DFT results

With transition-state theory on r2SCAN+rVV10 (no better than guessing on published processes), we obtain for the initial uptake of Mo(CO)6 after the inhibitor trimethoxy(propyl)silane (100 Pa; a full layer wherever it stays) on W(110) (bare) against a-Si3N4 terminated by NH2 at 4.3 per nm² and NH at 4.3 per nm² (precursor at 10 Pa) (remark: this method missed its lab check on sticking probabilities; first steps on ideal surfaces, not a film's selectivity; one patch of a glass that a learned potential made; the slab has a lower form; this approach missed its lab check on selectivity) a log10 of the uptake rate ratio of W(110) to Si3N4 at 150 °C of 11.8.